{"formula": "Si (elemental silicon)", "case": "Cᵢ–B_Si center, net spin 0 μB at charge +1 and 1 μB at charge 0", "xc": "hybrid DFT (HSE06)", "remark": "one vibration describes it poorly; from an extrapolated curve; such values missed their lab check", "Huang–Rhys factor in charge state 0, starting from the geometry of charge state +1": 34}
{"formula": "hexagonal La2O3", "sg": "P-3m1", "case": "C on La's site, net spin 1 μB at charge -2 and 2 μB at charge -3, in a metastable form at charge -2", "xc": "HISS", "remark": "one charge is never the lowest (negative U); the same atoms are lower as another defect; one vibration describes it poorly; such values missed their lab check", "Huang–Rhys factor in charge state -2, starting from the geometry of charge state -3": 41, "ħΩ (charge -2, -2/-3 configuration coordinate) [meV]": 30, "Huang–Rhys factor in charge state -3, starting from the geometry of charge state -2": 31, "ħΩ (charge -3, -2/-3 configuration coordinate) [meV]": 39}
{"formula": "quartz (silicon(IV) oxide)", "sg": "P3₂21", "case": "Va_O–Al_Si center, net spin 0 μB at charge +1 and 1 μB at charge 0, in a metastable form at charge +1", "xc": "DFT (r2SCAN)", "remark": "it has rearranged away from the named sites; one charge is never the lowest (negative U); one vibration describes it poorly; such values missed their lab check", "Huang–Rhys factor in charge state +1, starting from the geometry of charge state 0": 85, "ħΩ (charge +1, +1/0 configuration coordinate) [meV]": 30, "Huang–Rhys factor in charge state 0, starting from the geometry of charge state +1": 97, "ħΩ (charge 0, +1/0 configuration coordinate) [meV]": 26}
{"formula": "beta-trisilicon tetranitride", "case": "Va_N–Hf_Si center, on the N site with 3 Si neighbours at a mean 1.73 Å, net spin 1 μB at charge +2 and 0 μB at charge +1", "xc": "DD-r2SCAN", "remark": "one charge is never the lowest (negative U); one vibration describes it poorly; from an extrapolated curve; such values missed their lab check", "Huang–Rhys factor in charge state +2, starting from the geometry of charge state +1": 51}
{"formula": "hexagonal germanium(IV) oxide", "case": "Va_Ge defect, net spin 0 μB at charge -2 and 1 μB at charge -3, in a metastable form at charge -2", "xc": "hybrid DFT (HSE06)", "remark": "a lower electronic state was found; one charge is never the lowest (negative U); an unsure charge correction; one vibration describes it poorly; such values missed their lab check", "Huang–Rhys factor in charge state -2, starting from the geometry of charge state -3": 85, "ħΩ (charge -2, -2/-3 configuration coordinate) [meV]": 52, "ħΩ (charge -3, -2/-3 configuration coordinate) [meV]": 20}
{"formula": "alpha-aluminum(III) oxide", "sg": "R-3c", "case": "Feᵢ defect, net spin 1 μB at charge -1 and 2 μB at charge -2", "xc": "HISS", "remark": "one charge is never the lowest (negative U); the spin is unsure; a lower electronic state was found; one vibration describes it poorly; from an extrapolated curve; such values missed their lab check", "Huang–Rhys factor in charge state -2, starting from the geometry of charge state -1": 59}
{"formula": "cubic Y2O3", "sg": "Ia-3", "case": "Sb on Y's site, on the Y site with 6 O neighbours at a mean 2.28 Å, net spin 0 μB at charge 0 and 1 μB at charge -1, in a metastable form at charge 0", "xc": "hybrid DFT (HSE06)", "remark": "one charge is never the lowest (negative U); one vibration describes it poorly; from an extrapolated curve; such values missed their lab check", "Huang–Rhys factor in charge state -1, starting from the geometry of charge state 0": 90}
{"formula": "GaN (gallium mononitride)", "case": "Li_Ga–B_Ga center, net spin 0 μB at charge 0 and 1 μB at charge -1", "xc": "DD-r2SCAN", "remark": "the same atoms are lower as another defect; a lower electronic state was found; one vibration describes it poorly; such values missed their lab check", "Huang–Rhys factor in charge state 0, starting from the geometry of charge state -1": 22, "ħΩ (charge 0, 0/-1 configuration coordinate) [meV]": 50, "ħΩ (charge -1, 0/-1 configuration coordinate) [meV]": 55}
{"formula": "HfZrO₄ (hafnium zirconate)", "sg": "Pc", "case": "C_O defect, on the O site with 1 Hf + 2 Zr neighbours at a mean 2.11 Å, net spin 0 μB at charge 0 and 1 μB at charge -1, in a metastable form at charge -1", "xc": "DFT (r2SCAN)", "remark": "one charge is never the lowest (negative U); a lower electronic state was found; one vibration describes it poorly; such values missed their lab check", "Huang–Rhys factor in charge state 0, starting from the geometry of charge state -1": 22, "ħΩ (charge 0, 0/-1 configuration coordinate) [meV]": 51, "ħΩ (charge -1, 0/-1 configuration coordinate) [meV]": 33}